- molybdenite (moly disulfide) (P6₃/mmc): vdW-DF-cx crystallographic density Dx 5.04 g cm⁻³, ΔE vs. competing phases -294 meV per atom [measured: density 5.05 g/cm³ (molybdenite, calculated from X-ray cell)]
- CdTlAs (P4/nmm): DFT (PBE) crystallographic density Dx 7.93 g cm⁻³, ΔE vs. competing phases 12 meV per atom, cohesive energy of the solid 1.97 eV per atom, DOS at the Fermi level 0.13 per eV per atom
- LiBaBi₂Br (P4/nmm): r²SCAN+rVV10 crystallographic density Dx 6.97 g cm⁻³, cohesive energy of the solid 3.26 eV per atom, DOS at the Fermi level 0.358 per eV per atom
- RbCu₂P (R-3m): r2SCAN meta-GGA crystallographic density Dx 4.64 g cm⁻³, ΔE vs. competing phases 108 meV per atom, cohesive energy of the solid 3.18 eV per atom, DOS at the Fermi level 0.15 per eV per atom
- ThZrCl₈ (C2): r²SCAN+rVV10 crystallographic density Dx 3.75 g cm⁻³, cohesive energy of the solid 4.59 eV per atom
- CsSc3Bi2Te2 (R-3m): r²SCAN+rVV10 crystallographic density Dx 6.31 g cm⁻³, ΔE vs. competing phases 8 meV per atom, cohesive energy of the solid 4.10 eV per atom, DOS at the Fermi level 0.13 per eV per atom
- titanium(III) oxyfluoride (TiOF) (P2₁/c), spin polarization neglected: r²SCAN+rVV10 crystallographic density Dx 4.13 g cm⁻³, cohesive energy of the solid 6.29 eV per atom [measured: TiOF (rutile, P42/mnm): density 4.22 g/cm³ (X-ray density, X-ray cell)]
- Sr₂PtGaGe₂ (Fmmm): r²SCAN+rVV10 crystallographic density Dx 6.67 g cm⁻³, ΔE vs. competing phases 23 meV per atom, cohesive energy of the solid 4.32 eV per atom, DOS at the Fermi level 0.45 per eV per atom